DFT results

Q: What does rev-vdW-DF2 give for the band of the O-H stretch of OH bonded to Hf (the lower in wavenumber of 2 such; one mode per cell) at the reacting site before the step O-HfCl(OH)2* + H2O → O-Hf(OH)3* + HCl (earlier: HfCl4 binds at O-H and loses Cl as HCl, then H2O replaces the grafted group's Cl with OH, releasing HCl (twice)) on α-cristobalite SiO2(101) with a single-silanol density of 4.9 nm⁻² (1.6 nm² cell) (remark: such values missed their lab check in r2SCAN+rVV10)?
A: The harmonic wavenumber is 3682 cm-1.